First-principles data

Q: What does r2SCAN give for Ta2OsIr in I4/mmm?
A: The incompressibility is 296 GPa.